Calculated properties

r2SCAN gives Ga substituting for Ge (site 2 of 3) in La2PdAu3Ge4 (space group P-4m2) (1 in 16) a cell length a of 4.444 Å, a lattice constant c of 10.46 Å, an average distance from the impurity site to the 4 nearest atoms of 2.598 Å and a relative change in volume per atom of -0.193 %.